First-principles data

Task: estimate the SevenNet-l3i5 (machine-learned potential) result for CdMgSSe (space group Pm, monoclinic).
Answer: formation energy per atom -0.97 eV/atom

Task: estimate the r2SCAN result for the (100) surface of Cl2Cs2I2Sn (space group I4/mmm, tetragonal) (8.3 Å film).
Answer: surface energy σ 0.16 J m-2

Task: estimate the r2SCAN+rVV10 result for the (100) surface of Ni5V (space group Cmmm, orthorhombic) (7.0 Å film).
Answer: mean density of states in a window of roughly ±0.2 eV centred on E_F 1.106 states/eV per atom

Task: estimate the PBEsol result for the point defect Bi_Ge (next to 1 Si and 3 Sn) in Ge4SiSn (space group P3m1, trigonal) (1 in 16) (remark: doubtful).
Answer: ΔE_sub 1.02 eV

Task: estimate the OFR2 result for the point defect Ti_Mo^× in MoSi4Ti3 (space group Pm, monoclinic) (32-atom cell).
Answer: mean density of states in a window of roughly ±0.4 eV centred on E_F 0.533 states/eV per atom

Task: estimate the HSE06 result for B3Ba4LiN6 (space group Im-3m, cubic).
Answer: electron effective mass m* 0.38 m_0

Task: estimate the PBEsol result for the point defect Vac_V^× in Al2TiV (space group P4/mmm, tetragonal) (36-atom cell).
Answer: mean density of states in a window of roughly ±0.4 eV centred on E_F 0.788 states/eV per atom

Task: estimate the LDA result for a (110) film of MgAg2Cu (about 11 Å thick).
Answer: calculated electronic band gap 0.00 eV

Task: estimate the MEAM (force field) result for α″-Fe8N.
Answer: V/N 11.3 A^3/atom

Task: estimate the PET-OMat-S (machine-learned potential) result for Co5FeGa4 (space group P4/mmm, tetragonal).
Answer: formation energy per atom -0.23 eV/atom

Q: What does r2SCAN+D3(BJ)-ATM give for a neutral O interstitial in In6GaN7 (space group Imm2) (28-atom cell)?
A: The calculated HOMO-LUMO energy gap ΔE_HL is 0.000 eV.

Task: estimate the PET-OMat-S (machine-learned potential) result for Ti4VGa3 (space group I4/mcm).
Answer: G_Hill 57.12 GPa, Young's modulus E in the Hill approximation 147.9 GPa, elastic tensor component C11 223.0 GPa, elastic tensor component C12 78.66 GPa, elastic tensor component C13 74.43 GPa and elastic tensor component C33 184.4 GPa

Task: estimate the rev-vdW-DF2 result for the point defect Si_Ga (site 1 of 2) in Al2Ga2InSb5 (space group Cm, monoclinic) (1 in 6) (remark: doubtful).
Answer: ΔE_sub 1.02 eV

Task: estimate the r2SCAN+rVV10 result for a neutral Re-on-W antisite in W2MoReS8 (space group Imm2) (24-atom cell) (remark: doubtful: the cells may differ in a second way, such as a distortion that only some of them made, so their differences needn't come from the stated change).
Answer: mean density of states in a window of roughly ±0.4 eV centred on E_F 0.365 states/eV per atom

Q: What does LDA give for As substituting for P in GaPO2S2 (space group P1) (1 in 6) (remark: doubtful: it includes the strain energy of another functional's geometry)?
A: The ΔE_sub is 2.51 eV.

Task: estimate the r2SCAN result for the point defect Sb_S in AgBiF2S (space group Cmcm, orthorhombic) (1 in 6).
Answer: net spin magnetic moment per cell 1 μ_B and maximum atom-resolved spin moment 0.293 μ_B

Task: estimate the PET-OMat-S+D3(BJ) (machine-learned potential) result for Cd2HgTe4Zn (space group P1, triclinic).
Answer: V/N 33.1 A^3/atom

Q: What does rVV10 give for a sheet of GeSe (space group R-3m) (1 layer) (remark: doubtful)?
A: The m_h* (harmonic average over directions) is 1.809 m_0.

Task: estimate the r2SCAN result for Y substituting for Ta in TaCo2Al (space group Fm-3m) (1 in 8).
Answer: mean density of states in a window of roughly ±0.4 eV centred on E_F 0.278 states/eV per atom, spin polarization around the Fermi energy 91.06 %, net spin magnetic moment per cell 14 μ_B and maximum atom-resolved spin moment 1.124 μ_B

Q: What does r2SCAN give for the (101) surface of CaCo4LaP4 (space group P4/mmm, tetragonal) (7.1 Å film)?
A: The net magnetization is 0.00 Bohr magnetons per atom.

Q: What does HSE06 give for the (110) surface of MoSiV2 (space group Ama2, orthorhombic) (3.8 Å film) (remark: doubtful: it includes the strain energy of another functional's geometry)?
A: The surface energy σ is 2.79 J m-2.

Q: What does HSE06 give for the point defect V_Ga^× (site 2 of 8) in ordered GaP0.875As0.125 (space group P1, triclinic) (32-atom cell, from the pure elements) (remark: doubtful: it includes the strain energy of another functional's geometry)?
A: The formation energy is 5.15 eV.

Q: What does PBEsol give for the point defect V_C^× (site 2 of 2) in C4OTi5 (space group R-3m, rhombohedral) (40-atom cell, from the pure elements)?
A: The formation energy is 0.73 eV.

Task: estimate the PBEsol result for FeGaIr (space group P-62m, hexagonal).
Answer: bulk modulus K 202 GPa

Q: What does mBEEF give for the point defect Mn_Si in Cr3Si-type Nb3Si (12.5% Mn)?
A: The mean density of states in a window of roughly ±0.4 eV centred on E_F is 0.898 states/eV per atom.

Task: estimate the r2SCAN result for the point defect Ta_V in Si6VW2 (space group I4/mmm, tetragonal) (1 in 4).
Answer: ΔE_sub 0.24 eV

Task: estimate the HSE06 result for a neutral Cu vacancy (site 1 of 5) in NiCu15 (space group P-6m2) (48-atom cell).
Answer: mean density of states in a window of roughly ±0.4 eV centred on E_F 0.251 states/eV per atom

Q: What does PBEsol give for FeGaN2 (space group P-4m2, tetragonal)?
A: The calculated electronic band gap is 0.00 eV.

Task: estimate the PBEsol result for the (110) surface of O7V2Y2 (space group C2/m, monoclinic) (16.0 Å film).
Answer: conduction band minimum below the vacuum level 2.96 eV

Q: What does AM05 give for Pd substituting for Pb in rock-salt PbTe (space group Fm-3m) (1 in 16) (remark: doubtful)?
A: The net spin magnetic moment per cell is 0.489 μ_B and the maximum atom-resolved spin moment is 0.133 μ_B.

Q: What does LDA give for the (110) surface of Ca2CuNiSn4 (space group Amm2, orthorhombic) (7.8 Å film)?
A: The mean density of states in a window of roughly ±0.2 eV centred on E_F is 0.646 states/eV per atom.

Task: estimate the SevenNet-l3i5+D3(BJ) (machine-learned potential) result for Cu2CdSiTe4 (space group Pmn21).
Answer: V/N 27.3 A^3/atom